Computed values

Task: estimate the r2SCAN meta-GGA result for BaCaIr2N2 [P-4m2].
Answer: phonon-limited in-plane resistivity ρab at 300 K 3.326 μΩ cm and electron-phonon coupling constant λ 0.138